Computed values

FeB-type MnB [Pnma] by DFT-PBEsol -> longest distance from B to its first shell of neighbours 1.798 Å
W$_2$CoB$_2$ [Immm], +1% uniaxial strain parallel to [100] by DFT-PBEsol -> longest distance from B to its first shell of neighbours 2.072 Å, mean transverse strain -0.297 %
FeCo$_3$B$_4$ [Pm], +0.5% uniaxial strain parallel to [001] by DFT-PBE -> longest distance from B to its first shell of neighbours 1.830 Å, mean transverse strain -0.153 %
Fe$_4$CdB$_4$Pb [Cmmm], 8 GPa by DFT-PBE -> longest distance from B to its first shell of neighbours 1.773 Å, change in volume -5.525 %